Computed values

Q: What does PBEsol give for the band of the O-H stretch of OH bonded to Si (one mode per cell) at the reacting site after the step O-H* + Mo(NtBu)2(NMe2)2 → O-Mo(NtBu)2(NMe2)* + HNMe2 on low-cristobalite SiO$_{2}$(101) (single-silanol coverage: 4.9 nm⁻²) (1.6 nm² cell) (remark: such values missed their lab check in r2SCAN+rVV10; the product may have lower forms)?
A: The ν̃_harm is 3622 cm⁻¹.

Q: What does r2SCAN+rVV10 give for the band of the Si-H stretch of SiH2 bonded to C and Ge (2 modes per cell) at the reacting site after the step SiH3CH3(g) → SiH2CH3* + H* (at the two atoms of one dimer (bare Ge and bare Ge)) on Si(001)-(2×1):H surface (termination intact outside the sites involved) (2.4 nm² cell) (remark: the product may have lower forms)?
A: The intensity-weighted centroid of the harmonic frequencies is 2185 cm⁻¹, the ν$_{anh}$ (Morse estimate) is 2107 cm⁻¹ and the harmonic frequency of the deuterated isotopologue (D replacing H) is 1570 cm⁻¹.

Task: estimate the PBEsol result for the ($\mathrm{H_{i}}$ + $\mathrm{V_{N}}$) complex in hexagonal boron nitride (at the measured lattice, charge -1, C1 but nearly Cs symmetry, local vibrational mode: the only one, mainly a stretch of B-H).
Answer: ν$_{harm}$ 2631 cm⁻¹

Task: estimate the HSE06 at r2SCAN's lattice result for the ($\mathrm{H_{i}}$ + $\mathrm{V_{Al}}$) complex in wurtzite aluminium nitride in P6$_{3}$mc, hexagonal (charge -2, Cs symmetry, local vibrational mode: the highest of 3, mainly a stretch of N-H).
Answer: ν$_{harm}$ 3273 cm⁻¹

Q: What does r2SCAN give for B on Si's site next to a vacancy of C in 4H-SiC in P63mc (4H polytype, charge +1, C3v symmetry, local vibrational mode: the only one, mostly of atoms other than the defect's B, 2-fold degenerate, in a phonon gap) (remark: its lab check passed, but had no case like this)?
A: The ν$_{harm}$ is 692 cm⁻¹ and the harmonic vibrational frequency with the defect's ¹¹B replaced by ¹⁰B is 694 cm⁻¹.

Q: What does rev-vdW-DF2 give for the band of the wag of NH2 bonded to two Si (one mode per cell) at the reacting site after the step N-H* + MoF6 → N-MoF5* + HF on β-Si$_{3}$N$_{4}$(0001) with 6.0 NH$_{2}$/nm² and 6.0 NH/nm² (1.5 nm² cell) (remark: such values missed their lab check in r2SCAN+rVV10; the product may have lower forms)?
A: The ν̃_harm is 1235 cm⁻¹.

Q: What does HSE06 at r2SCAN's lattice give for N on O's site next to Si on Hf's site in monoclinic HfO2 in P21/c (charge +3, at a 3-fold site of O, C1 symmetry, local vibrational mode: the only one) (remark: its lab check passed, but had no case like this)?
A: The ν$_{harm}$ is 1069 cm⁻¹.

Task: estimate the PBEsol result for the band of the bend of AsH bonded to three Al (the lower in wavenumber of 2 such; one mode per cell) at the reacting site after the step AsH2C(CH3)3(g) → AsHC(CH3)3* + H* (at two bonded surface atoms (bare Al and bare As)) on clean AlAs(110) (1.4 nm² cell) (remark: the product may have lower forms).
Answer: ν̃_harm 505 cm⁻¹

Q: What does HSE06 at r2SCAN's lattice give for the ($\mathrm{V_{In}}$ + $\mathrm{N_{O}}$) complex in bixbyite diindium trioxide (charge +4, C1 symmetry, local vibrational mode: the highest of 6 found about its light atoms) (remark: its lab check passed, but had no case like this; further local modes may be missing)?
A: The ν$_{harm}$ is 1574 cm⁻¹.

Task: estimate the rev-vdW-DF2 result for the band of the rock of GeH3 bonded to Ge (2 modes per cell) at the reacting site before the step GeH3* → GeH* + H2(g) (at two bonded surface atoms (Ge-GeH3 and Ge-H)) on H/Ge(110) (H-capped everywhere but the reacting site) (1.4 nm² cell).
Answer: intensity-weighted centroid of the harmonic frequencies 433 cm⁻¹

Q: What does r2SCAN+rVV10 give for the band of the skeletal bend at Mo bonded to Cl and four O (mixed with the Zn-O stretch of OH bonded to Mo and Zn; the lower in wavenumber of 2 such; one mode per cell) at the reacting site after the step O-H* + MoO2Cl2 → O-MoO2Cl* + HCl on hydroxylated wurtzite ZnO(0001), with 5.6 bridging OH per nm² (1.1 nm² cell) (remark: such values missed their lab check in r2SCAN+rVV10; the slab has an unscreened polarization field; the product may have lower forms)?
A: The ν̃_harm is 354 cm⁻¹ and the harmonic frequency of the deuterated isotopologue (D replacing H) is 343 cm⁻¹.

Task: estimate the ωB97X-D3(BJ) result for gaseous ZrOBr2 (name: dibromooxozirconium).
Answer: vibrational wavenumber in the harmonic approximation (mode 1 out of 6, lowest first) 27 cm⁻¹, vibrational wavenumber in the harmonic approximation (mode 2 out of 6, lowest first) 72 cm⁻¹, vibrational wavenumber in the harmonic approximation (mode 3 out of 6, lowest first) 176 cm⁻¹, vibrational wavenumber in the harmonic approximation (mode 4 out of 6, lowest first) 250 cm⁻¹, vibrational wavenumber in the harmonic approximation (mode 5 out of 6, lowest first) 348 cm⁻¹ and vibrational wavenumber in the harmonic approximation (mode 6 out of 6, lowest first) 1012 cm⁻¹

Q: What does rev-vdW-DF2 give for the band of the O-H stretch of weakly hydrogen-bonded OH bonded to two Al and Hf (2 modes per cell) at the reacting site after the step O-H* + O-HfCl3* → (O)2HfCl2* + HCl (earlier: HfCl4 binds at O-H and loses Cl as HCl) on hydroxylated α-Al$_{2}$O$_{3}$(0001) slab bearing 15.3 bridging OH per square nanometer of surface (1.4 nm² cell) (remark: such values missed their lab check in r2SCAN+rVV10; the product may have lower forms)?
A: The intensity-weighted centroid of the harmonic frequencies is 3525 cm⁻¹.

Q: What does ωB97X-D3(BJ) give for gaseous SnOF⁻ (singlet, anion of: fluorooxotin)?
A: The vibrational wavenumber in the harmonic approximation (mode 1 out of 3, lowest first) is 210 cm⁻¹, the vibrational wavenumber in the harmonic approximation (mode 2 out of 3, lowest first) is 448 cm⁻¹ and the vibrational wavenumber in the harmonic approximation (mode 3 out of 3, lowest first) is 798 cm⁻¹.

Q: What does r2SCAN+rVV10 give for the band of the umbrella of SiH3 bonded to Si (2 modes per cell) at the reacting site after the step Si2H6(g) → SiH3* + SiH3* (at the two atoms of one dimer (bare Si and bare Si)) on otherwise H-covered Si0.5Ge0.5(001)-2×1 (2.5 nm² cell) (remark: the product may have lower forms)?
A: The intensity-weighted centroid of the harmonic frequencies is 856 cm⁻¹ and the harmonic frequency of the deuterated isotopologue (D replacing H) is 638 cm⁻¹.